r²SCAN predicts that an O atom (bonded to 2 In and 1 Ga; 2.69 Å from the defect) at an O vacancy (charge +2; the missing O was bonded to 3 In and 1 Ga; nearest metals In at 2.4 Å, In at 2.4 Å, In at 2.7 Å, Ga at 3.0 Å and Ga at 3.5 Å) in amorphous In-Ga-O with In:Ga = 3:1 (remark: not checked against measurements; a learned potential made the glass; includes a lasting rearrangement of the glass; without the cell's charged background, about 0.2 eV higher per unit of positive charge; with the core hole its sign may differ) has an initial-state ΔBE(O 1s) vs. the O mean in the defect-free film of -0.15 eV and a defect-induced initial-state shift in the O 1s binding energy of the same atom of 0.21 eV.
r²SCAN gives an O atom (bonded to 3 In; 3.28 Å from the defect) at interstitial H (charge +1; as a hydroxyl; nearest metals Zn at 2.5 Å, Zn at 2.5 Å, In at 2.8 Å, Zn at 3.4 Å and In at 3.5 Å) in low-density amorphous structure of InGaZnO4 at 5.53 grams per cubic centimetre (remark: not checked against measurements; a learned potential made the glass; without the cell's charged background, about 0.2 eV higher per unit of positive charge; with the core hole its sign may differ) an initial-state ΔBE(O 1s) vs. the O mean in the defect-free film of -0.39 eV and a defect-induced initial-state shift in the O 1s binding energy of the same atom of 0.08 eV.
r²SCAN predicts that an O atom (bonded to 3 In; to 4 In without the defect; 3.95 Å from the defect) at interstitial H (charge +1; as a hydroxyl; nearest metals In at 2.6 Å, In at 2.6 Å, In at 3.0 Å, In at 3.1 Å and In at 3.2 Å) in amorphous In-Ga-Zn oxide (In:Ga:Zn = 10:1:1) (remark: not checked against measurements; a learned potential made the glass; includes a lasting rearrangement of the glass; without the cell's charged background, about 0.2 eV higher per unit of positive charge; with the core hole its sign may differ) has an initial-state ΔBE(O 1s) vs. the O mean in the defect-free film of -0.10 eV and a defect-induced initial-state shift in the O 1s binding energy of the same atom of -0.12 eV.
r²SCAN predicts that an O atom (bonded to 1 In and 2 Ga; 3.27 Å from the defect) at an O vacancy holding one H (charge -1; as H on metal; the missing O was bonded to 2 In, 1 Ga and 1 Zn; nearest metals Ga at 2.1 Å, In at 2.1 Å, Zn at 2.4 Å, In at 2.5 Å and In at 3.6 Å) in a-InGaZnO (In:Ga:Zn = 3:2:1) (remark: not checked against measurements; a learned potential made the glass; metals trap two of the electrons, and in HSE06 such forms are almost never as stable as charge +1; includes a lasting rearrangement of the glass; without the cell's charged background, about 0.2 eV higher per unit of positive charge; with the core hole its sign may differ) has an initial-state ΔBE(O 1s) vs. the O mean in the defect-free film of -0.11 eV and a defect-induced initial-state shift in the O 1s binding energy of the same atom of -0.17 eV.
r²SCAN predicts that an O atom (bonded to 1 In, 2 Ga and 1 Zn; 3.68 Å from the defect) at an O vacancy holding one H (charge -1; as H on metal; the missing O was bonded to 2 In and 1 Zn; nearest metals In at 1.6 Å, In at 2.1 Å, In at 2.2 Å, Zn at 2.6 Å and Zn at 3.1 Å) in a-InGaZnO (In:Ga:Zn = 3:1:1) (remark: not checked against measurements; a learned potential made the glass; it may ionize in a larger cell; metals trap two of the electrons, and in HSE06 such forms are almost never as stable as charge +1; without the cell's charged background, about 0.2 eV higher per unit of positive charge; with the core hole its sign may differ) has an initial-state ΔBE(O 1s) vs. the O mean in the defect-free film of 0.16 eV and a defect-induced initial-state shift in the O 1s binding energy of the same atom of 0.02 eV.
r²SCAN gives an O atom (bonded to 2 In and 1 Zn; 2.90 Å from the defect) at an O vacancy (charge 0; the missing O was bonded to 3 In and 1 Zn; nearest metals In at 1.7 Å, Zn at 1.8 Å, In at 2.2 Å, In at 3.0 Å and In at 3.3 Å) in amorphous In-Zn-O with In:Zn = 2:1 (remark: not checked against measurements; a learned potential made the glass; it may ionize in a larger cell; with the core hole its sign may differ) an initial-state ΔBE(O 1s) vs. the O mean in the defect-free film of 0.30 eV and a defect-induced initial-state shift in the O 1s binding energy of the same atom of 0.23 eV.
r²SCAN gives an O atom (bonded to 2 In and 1 Ga; 2.21 Å from the defect) at an O vacancy (charge 0; the missing O was bonded to 2 In and 1 Ga; nearest metals In at 1.5 Å, In at 1.8 Å, Ga at 1.9 Å, Ga at 3.5 Å and In at 3.6 Å) in amorphous In-Ga-O with In:Ga = 2:1 (remark: not checked against measurements; a learned potential made the glass; with the core hole its sign may differ) an initial-state ΔBE(O 1s) vs. the O mean in the defect-free film of -0.10 eV and a defect-induced initial-state shift in the O 1s binding energy of the same atom of 0.04 eV.
r²SCAN gives an O atom (bonded to 2 Ga and 1 Zn; 2.53 Å from the defect) at an O vacancy holding one H (charge -1; as H on metal; the missing O was bonded to 2 Ga and 2 Zn; nearest metals Ga at 1.5 Å, Ga at 1.6 Å, Zn at 1.9 Å, Zn at 2.4 Å and Zn at 2.9 Å) in amorphous Ga-Zn oxide (Ga:Zn = 1:1) (remark: not checked against measurements; a learned potential made the glass; metals trap two of the electrons, and in HSE06 such forms are almost never as stable as charge +1; without the cell's charged background, about 0.2 eV higher per unit of positive charge; with the core hole its sign may differ) an initial-state ΔBE(O 1s) vs. the O mean in the defect-free film of -0.10 eV and a defect-induced initial-state shift in the O 1s binding energy of the same atom of -0.11 eV.
r²SCAN gives an O atom (bonded to 3 Ga and 1 Zn; 3.01 Å from the defect) at an O vacancy holding one H (charge -1; as H on metal; the missing O was bonded to 1 Ga and 3 Zn; nearest metals Ga at 1.8 Å, Zn at 1.9 Å, Zn at 2.2 Å, Zn at 2.6 Å and Zn at 3.3 Å) in a-InGaZnO (In:Ga:Zn = 1:3:6) (remark: not checked against measurements; a learned potential made the glass; metals trap two of the electrons, and in HSE06 such forms are almost never as stable as charge +1; without the cell's charged background, about 0.2 eV higher per unit of positive charge; with the core hole its sign may differ) an initial-state ΔBE(O 1s) vs. the O mean in the defect-free film of 1.05 eV and a defect-induced initial-state shift in the O 1s binding energy of the same atom of 0.27 eV.
r²SCAN gives an O atom (neighbours Zn at 1.94 Å (which has 4 O), Zn at 2.10 Å (5 O), In at 2.13 Å (4 O), In at 2.18 Å (5 O); 2.85 Å from the defect) at interstitial H (charge -1; as H on metal; nearest metals In at 1.9 Å, Zn at 1.9 Å, Zn at 3.0 Å, In at 3.1 Å and In at 3.3 Å) in a-InGaZnO (In:Ga:Zn = 5:1:6) (remark: not checked against measurements; a learned potential made the glass; usually not the lowest form at this charge; without the cell's charged background, about 0.2 eV higher per unit of positive charge; with the core hole its sign may differ) an initial-state ΔBE(O 1s) vs. the O mean in the defect-free film of -0.37 eV and a defect-induced initial-state shift in the O 1s binding energy of the same atom of -0.22 eV.
r²SCAN predicts that an O atom (bonded to 2 Ga and 1 Zn; 2.62 Å from the defect) at an O vacancy holding one H (charge +1; as H on metal; the missing O was bonded to 2 Ga and 1 Zn; nearest metals Ga at 1.8 Å, Zn at 2.2 Å, Ga at 2.8 Å, Ga at 3.1 Å and Ga at 3.3 Å) in amorphous Ga-Zn-O with Ga:Zn = 2:1 (remark: not checked against measurements; a learned potential made the glass; without the cell's charged background, about 0.2 eV higher per unit of positive charge; with the core hole its sign may differ) has an initial-state ΔBE(O 1s) vs. the O mean in the defect-free film of 0.18 eV and a defect-induced initial-state shift in the O 1s binding energy of the same atom of 0.17 eV.
r²SCAN gives an O atom (bonded to 1 In and 2 Ga; 2.74 Å from the defect) at an O vacancy holding two H (charge +2; as one H on metal and a hydroxyl; the missing O was bonded to 2 In and 1 Ga; nearest metals Ga at 1.8 Å, In at 2.2 Å, In at 2.4 Å, Ga at 3.4 Å and Zn at 3.5 Å) in amorphous In-Ga-Zn oxide (In:Ga:Zn = 3:1:2) (remark: not checked against measurements; a learned potential made the glass; without the cell's charged background, about 0.2 eV higher per unit of positive charge; with the core hole its sign may differ) an initial-state ΔBE(O 1s) vs. the O mean in the defect-free film of 0.64 eV and a defect-induced initial-state shift in the O 1s binding energy of the same atom of 0.20 eV.